SrNi2O4 (P2_1/m) was studied in r2SCAN+U and HSE06, where its highest polar LO phonon frequency equals 682 cm-1.
1:2 ordered perovskite barium calcium tantalate was studied in r²SCAN, where its highest polar LO phonon frequency equals 836 cm-1.
Within r2SCAN and r2SCAN+rVV10, tungstenite (tungsten disulfide) (P6_3/mmc) is found to have a highest polar LO phonon frequency of 438 cm-1.
Within r²SCAN, BaTiTeO6 (P-31c) is found to have a highest polar LO phonon frequency of 723 cm-1.